Calculated properties

GGA-PBEsol predicts that NiVO4 (No. 13) (uniaxial [010] strain of -2.25%) has a cell volume per atom of 9 Å³/atom.
HSE predicts that ZrPtSi3 (No. 10) has a cell volume per atom of 17 Å³/atom.
r²SCAN predicts that AuAl (P21/m) has an electronic DOS in a window of about ±0.2 eV centered on the Fermi energy of 0.217 states/eV per atom.
PET-OMat-S (machine-learned potential) predicts that ordered Cd0.2Zn0.8S0.4Se0.6 (No. 119) has an elastic stiffness coefficient c44 of 34.31 GPa, an isotropic Poisson ratio (VRH) of 0.305, an isotropic aggregate VP of 4.375 km s⁻¹, a shear sound speed (polycrystalline) of 2.317 km s⁻¹ and a Debye temperature (elastic) of 269.8 K.
GW (G0W0@r²SCAN) gives La2Hf2SiO9 (No. 12) (using the La2Ti2SiO9 cell parameters) a calculated Eg of 6.1 eV.
WC predicts that FeRh2In (P4/mmm) has an electronic DOS in a window of about ±0.2 eV centered on the Fermi energy of 0.819 states/eV per atom, a mean carrier speed at the Fermi energy of 2.320 10⁵ m/s, a spin polarization near the Fermi level of -68.89 %, a highest spin magnetic moment among all atomic sites of 3.107 μB, a magnetocrystalline anisotropy energy (positive for an easy axis) of -0.150 meV atom⁻¹ and a uniaxial magnetocrystalline anisotropy constant Ku (positive for easy axis) of -1.647 MJ/m³.
r²SCAN+D3(BJ) predicts that AgHgS (No. 46) has a median photon energy hν for optical transitions of 3.754 eV.
optB88-vdW gives Nb2V2B3 (C2/m) (remark: doubtful: it includes the strain energy of another functional's geometry) an E_form of -0.4 eV atom⁻¹.